DFT results

According to PBEsol, TiVO4 in Cmmm, no. 65 has an average DOS within approximately ±0.2 eV of the Fermi level of 0.475 states/eV per atom, a spin polarization around the Fermi energy of 99.63 % and a maximum site-projected spin moment of 1.067 μ_B. At the r²SCAN+D3(BJ) level, Se in C2/m, no. 12 (remark: doubtful) shows an average DOS within approximately ±0.2 eV of the Fermi level of 0.101 states/eV per atom.